Ho3N2Se [P-3m1] was studied in r²SCAN (remark: 4f levels left out), where its calculated bandgap equals 0.00 eV.

Bi4Si3O12 (bismuth orthosilicate) [I-43d, No. 220] was studied in r²SCAN, where its ρ equals 6.74 g cm⁻³, its energy above the lowest-energy combination of other phases equals -24 meV per atom and its cohesive energy equals 5.19 eV atom⁻¹. Experiment gives Bi4Si3O12 (I-43d) a density of 6.6 g/cm³ (eulytite, 298 K).

Ba3Sb2P [P-62m] was studied in derived from AMSET without the carriers' screening of phonons (r²SCAN's bands fitted to HSE06's, with spin-orbit coupling), and from the phonons' Boltzmann equation (r²SCAN), where its dimensionless figure of merit at 600 K, optimised over electron concentration, with the phonon thermal conductivity scaled from 300 K equals 0.623.

Zr3PbO [Cmcm, No. 63] was studied in phonons alone in r²SCAN, at 300 K, where its electron MFP at 300 K from r²SCAN equals 1.5 nm.

Within HSE06, La2(CN2)3 [C2/m, No. 12] is found to have a total magnetic moment per atom of 0.00 μ_B/atom.

Within Boltzmann equation in the hybrid HSE06, ZrVF6 [Fm-3m] (temperature: 300) is found to have an avg. phonon linewidth/frequency (300 K, BTE, HSE06) of 4.40 % and an off-diagonal share of the lattice thermal conductivity at 300 K in an HSE06 BTE calculation of 12.00 %.

The (110) surface plane of CuMnTiS4 [Imma, No. 74] was studied in r²SCAN, where its specific surface energy equals 0.48 J/m².

6H-perovskite Ba3MgSb2O9 was studied in r²SCANh, of the electrons alone, at long wavelengths, where its Δn equals 0.027 and its refractive index n equals 1.887.

InZr2Te4 [P2/m, No. 10] was studied in r²SCAN, where its minimum plasma energy over polarizations equals 1.34 eV, its second-highest principal plasma energy divided by the highest equals 0.95, its total solar absorptance of a smooth, flat surface equals 64 %, its light transmittance τ_v of a layer of thickness 200 nm under daylight illumination equals 1 %, its plasmonic quality factor −ε_1/ε_2 at 555 nm equals 0.00 and its optical reflectivity at a wavelength of 555 nm equals 26 %.

Cu2ZnSiSe2S2 [Pc, No. 7] (temperature: 600, bands: hse06, carriers: holes, doping: 19) was studied in phonons at Γ and the response to a field (r²SCAN), where its relative permittivity ε_r (static, AMSET input) equals 9.4 and its effective phonon energy for polar optical scattering equals 33 meV.

ordered MgTe0.25Se0.75 [R3m, No. 160] was studied in G0W0 with spin-orbit coupling, where its calculated bandgap equals 3.12 eV.

Y2BiO2 [I4/mmm, No. 139] was studied in r²SCAN+rVV10, where its total magnetic moment per atom equals 0.00 μ_B/atom.

Within r²SCAN+rVV10, the (101) surface of Cu2Al2Te3S [C2] is found to have a specific surface energy of 0.55 J/m².

ZrTiCo [Imma] was studied in PBEsol, where its volume per atom equals 15.6 Å^3/atom.

Within r²SCAN, Pd6Ag3Sn [C2/m, No. 12] is found to have a formation enthalpy of -0.24 eV atom⁻¹.

Within r²SCAN, Ba5Al9 [R-3m] is found to have a total magnetic moment per atom of 0.00 μ_B/atom.

Within HSE06+D3, AgInGeSe4 [I-4, No. 82] is found to have a calculated minimum direct band gap of 1.93 eV, a ρ of 5.80 g cm⁻³ and an energy above the lowest-energy combination of other phases of -20 meV per atom.

CsScMo2O8 (cesium scandium double molybdate) [P-3m1, No. 164] was studied in r²SCAN, where its ρ equals 3.47 g cm⁻³, its energy above the lowest-energy combination of other phases equals -27 meV per atom and its cohesive energy equals 5.82 eV atom⁻¹.

Within Boltzmann equation in the hybrid HSE06, Mg4HgS5 [R3m] is found to have an off-diagonal share of the lattice thermal conductivity at 300 K in an HSE06 BTE calculation of 2.16 %, a κ_ph anisotropy ratio (max/min, 300 K, HSE06-BTE) of 6.88, a HSE06 Boltzmann-transport lattice thermal conductivity κ_l along the poorest-conducting direction at 300 K of 1.58 W/(m·K), a mode-averaged phonon linewidth normalized by frequency at 300 K with the HSE06 hybrid functional of 1.7 % and a mean phonon thermal conductivity at 300 K from Boltzmann transport with the HSE06 hybrid functional of 7.77 W/(m·K).

Within r²SCAN, without spin-orbit coupling, over all directions, TcP3 [Pnma, No. 62] is found to have an electron effective mass m* of 1.05 mₑ.

Within r²SCAN, the (0001) surface plane of Ag3SnTe3 [R-3, No. 148] is found to have an E_vac − E_F of 4.68 eV.

Within HSE06, on the structure from r²SCAN+U, of the electrons alone, at long wavelengths, MnFeGaO4 [Imma, No. 74] is found to have a Δn of 0.025 and a refractive index n of 2.124.

Within TASK, SrZn2N2 [P-3m1] is found to have a calculated TASK lowest direct band gap minus fundamental band gap of 0.00 eV.

Within r²SCAN+rVV10, the (010) surface plane of LaI2Br [Cmc21, No. 36] is found to have an ionization energy of 6.51 eV.

Within r²SCAN, LiCa3OsO6 [R-3c] is found to have a formation enthalpy of -2.52 eV atom⁻¹.

Within r²SCAN, Mg2Si2AsP3 [C2] is found to have a bulk modulus B of 75 GPa.

Within DD-r²SCANH with spin-orbit coupling, ordered Mg0.2Zn0.8Te [P3m1, No. 156] is found to have a calculated bandgap of 2.34 eV.

Li3BaSn2 [C2/m, No. 12] was studied in r²SCAN, where its shear modulus G equals 18 GPa and its E-modulus equals 44 GPa.

Within HSE06, ScNbO2(SeO3)2 [P21/c] is found to have a formation enthalpy of -1.92 eV atom⁻¹.

SiS2 [P21/c] was studied in r²SCAN+rVV10, where its ρ equals 2.24 g cm⁻³, its energy above the lowest-energy combination of other phases equals -427 meV per atom and its cohesive energy equals 4.40 eV atom⁻¹. When SiS2 (Ibam) is measured, the density is 2 g/cm³ and the cohesive energy is 4.21 eV per atom (heats of formation).

InSI (indium thioiodide) [I41/a, No. 88] was studied in HSE06, of the electrons alone, at long wavelengths, where its refractive index n equals 1.895 and its Δn equals 0.073.

CaTeO3 [P21] was studied in Meep, on r²SCAN+rVV10 with the gap of HSE06, where its efficiency η of a metalens zone (λ = 532 nm) equals 21.9 %.